* CaRhIn (space group Pnma), (101) surface, ending in CaRh over Ca: r2SCAN direction-averaged surface stress (tensile positive) 0.8 N/m
* magnesium cadmium oxide Mg5CdO6 (space group C2/m, no. 12), (10-1) surface plane, top layer O, then Mg5CdO4, from the bulk band edges: HSE06 CBM depth below vacuum 1.0 eV
* titanium tin oxide Ti2SnO6 (space group P-31m, no. 162), O vacancy: r²SCAN with HSE06 band edges (remark: further charges may be stable) E(2+/0) - E_VBM 2.69 eV, E_CBM - E(2+/0) 0.78 eV
* strontium bismuth scandium oxide Sr2BiScO6 (space group P21/c, no. 14), self-localized electron: r2SCAN EST 0.53 eV, trap level below the conduction band edge 1.55 eV, lattice deformation energy 1.02 eV, activation energy for hopping 0.34 eV
* BaZn(CO3)F2 (space group P63/m), Zn vacancy, in the growth that favours it most: r²SCAN with HSE06 band edges ΔEf(q = +2) with the Fermi energy at the VBM 2.80 eV, ΔEf(q = -1) with the Fermi energy at the VBM 4.65 eV, ΔEf(q = -2) with the Fermi energy at the VBM 7.08 eV
* tantalum gold sulfide Ta14AuS2 (space group R-3, no. 148), (01-12) surface plane, top layer Ta, then 2 Ta: r2SCAN WF 3.8 eV
* BaAg2MgV2O8 (space group P-3, no. 147), antisite Ba on the Ag sublattice, at the chemical potentials of the host's decomposition phases: r²SCAN with HSE06 band edges (remark: further charges may be stable) ΔEf(q = +1) with the Fermi energy at the VBM 0.21 eV, ΔEf(q = 0) with the Fermi energy at the VBM 3.74 eV
* Ca2VO4Cl (space group Pbcm, no. 57), Pm atom occupying a Ca lattice site, Wyckoff 4c, x = 0.12, y = 0.25, z = 0, in the chemical potential limit that most favors the defect: r²SCAN with HSE06 band edges (remark: further charges may be stable) formation energy for EF in the middle of the band gap -0.82 eV